Simulation summary

Q: What does DFT-PBEsol give for a (11-20)-oriented surface of SrPdP in P-6m2 (10.2 Å film)?
A: The E_surf is 1.17 J m-2.

Q: What does DFT-PBEsol give for the (100) surface of HfCoSi in I4/mmm (5.5 Å film)?
A: The electronic density of states near the Fermi level (within about 0.2 eV) is 0.829 states/eV per atom.

Q: What does HSEsol give for the (010) surface of HfNb2IrO8 in Cmmm (10.2 Å film) (remark: doubtful: the run may have ended in a false, metastable or unconverged electronic or spin state)?
A: The electronic density of states near the Fermi level (within about 0.2 eV) is 0.156 states/eV per atom.

Task: estimate the DFT-HSE06 result for MgHgS2 in Pmc2_1.
Answer: mean atomic volume 24.3 Å³ per atom

Task: estimate the HISS+SOC result for CdAtCl in C2 (remark: doubtful: it includes the strain energy of another functional's geometry).
Answer: mixing energy relative to CdAt2 and CdCl2 in the I-42d structure 12.89 meV/atom

Q: What does DFT-HSE06 give for Ba substituting for K (site 2 of 3) in RbK3Au2P2 in Pm (1 in 12)?
A: The calculated largest spacing between adjacent energy levels near the Fermi level is 1.369 eV and the calculated energy gap between occupied and unoccupied states is 0.000 eV.

Q: What does DFT-r2SCAN give for Hg2Zn2SeTe3 in P-4m2?
A: The a-axis length is 4.395 Å and the unit-cell edge length c is 12.53 Å.

Q: What does HSE03 give for Ir-site Au (10-fold site) in ZrIrSn in P-62c (1 in 12)?
A: The electronic density of states near the Fermi level (within about 0.4 eV) is 0.267 states/eV per atom.

Q: What does r²SCAN+SOC give for a (110)-oriented surface of CaAgGe2 in Pnma (9.2 Å film) (remark: doubtful: it includes the strain energy of another functional's geometry)?
A: The E_surf is 0.86 J m-2.

Task: estimate the DFT-HSE06 result for Ti4GaC2As in P-6m2.
Answer: electronic density of states near the Fermi level (within about 0.4 eV) 0.370 states/eV per atom

Task: estimate the HISS result for NbW2Ta in Immm.
Answer: calculated electronic band gap 0.00 eV

Task: estimate the DFT (LDA) result for a two-dimensional crystal of In2Po5 in C2/m (2 layers).
Answer: electron effective mass 0.15 mₑ

Q: What does DFT-PBEsol give for Ta substituting for V (next to 4 Co, 6 Ga and 4 V) in V3Co2Ga2 in R-3m (1 in 12)?
A: The substitutional energy is 0.80 eV.

Q: What does PET-OMat-S (machine-learned potential) give for S substituting for B in Nb3B2 in P4/mbm (1 in 12)?
A: The substitutional energy is 0.58 eV.

Task: estimate the DFT-HSE06 result for a (110)-oriented surface of La3AgO6 in P2/m (9.5 Å film).
Answer: calculated electronic band gap 2.51 eV

Task: estimate the HSE06+D3(BJ) result for neutral F at an interstitial site in Hf2Pt2Se5Te3 in Pm (24-atom cell).
Answer: electronic density of states near the Fermi level (within about 0.4 eV) 0.145 states/eV per atom

Task: estimate the MACE-MPA-0 (machine-learned potential) result for neutral antisite Ga on the P sublattice (site 2 of 2) in InGa5P2As4 in Pmm2 (24-atom cell, from the pure elements).
Answer: defect formation energy 1.39 eV

Task: estimate the DFT-PBEsol result for Zr-site Pt in cubic zirconium nitride (1 in 27).
Answer: electronic density of states near the Fermi level (within about 0.4 eV) 0.288 states/eV per atom

Q: What does rev-vdW-DF2 give for a (100)-oriented surface of SrAg2GaSi in I4mm (4.4 Å film) (remark: doubtful: it includes the strain energy of another functional's geometry)?
A: The E_surf is 1.01 J m-2.

Task: estimate the SCAN+rVV10 result for a neutral vacancy on the Ga sublattice (next to 4 Al and 8 Ga) in Ga6AlSn in P4/mmm (32-atom cell, from the pure elements) (remark: doubtful: it includes the strain energy of another functional's geometry).
Answer: defect formation energy -0.05 eV

Q: What does rVV10 give for N substituting for S (site 3 of 5) in NbW3S5Te3 in P3m1 (1 in 15) (remark: doubtful)?
A: The electronic density of states near the Fermi level (within about 0.4 eV) is 0.423 states/eV per atom.

Q: What does DFT-PBEsol give for a (100)-oriented surface of ScFe4As2 in P4_2/mnm (10.4 Å film) (remark: doubtful)?
A: The magnetic moment per atom is 0.82 μB/atom.

Task: estimate the DFT-r2SCAN result for Lu2Ni2In in P4/mbm.
Answer: a-axis length 7.259 Å and unit-cell edge length c 3.522 Å

Task: estimate the SCAN result for Ge-site Al (site 2 of 5) in Sn6Ge5Si in P3m1 (1 in 15).
Answer: electronic density of states near the Fermi level (within about 0.4 eV) 0.116 states/eV per atom